Computed values

| compound | space group | theory | density of states N(E) averaged over approximately E<sub>F</sub> ± 0.4 eV [states/eV per atom] |
|---|---|---|---|
| CoRhRuTa | #47 | GGA-PBE | 0.892 |